Simulation summary

| Crystal | Symmetry | Case | Functional | Remark | Length of the defect's H-C bond [Å] | Total spin moment m_spin [μ_B] |
|---|---|---|---|---|---|---|
| 4H-SiC | P63mc | vacancy of Si next to interstitial H, 4H polytype, charge -3, Cs symmetry | r2SCAN | further local modes may be missing | 1.103 | 0 |